Simulation summary

Task: estimate the OFR2 result for CoPd2 (Immm).
Answer: net magnetization 0.89 μ_B/atom

Q: What does r²SCAN give for the neutral Ca_Pd defect in CaPdGa2Ge (I4mm) (25-atom simulation cell, with respect to the elemental phases)?
A: The E_form is 2.73 eV.

Q: What does r²SCAN give for the (010) surface of Mg2PtPd3 (Cmmm) (6.1 Å film)?
A: The γ_surf is 1.47 J/m2.

Q: What does HSE06 give for the Zn_Zr defect in tetragonal zirconia (1 of 8 replaced) (remark: doubtful: it includes the strain energy of another functional's geometry)?
A: The substitutional energy is 12.04 eV.